CaCu4MgSe6Si2Te2 in Cm by DFT-PBEsol => direction-averaged hole mass mh (harmonic mean) 0.536 mₑ, excess enthalpy over a mechanical mixture of Cm MgCu2SiSe3Te and Cm CaCu2SiSe3Te 10.69 meV atom⁻¹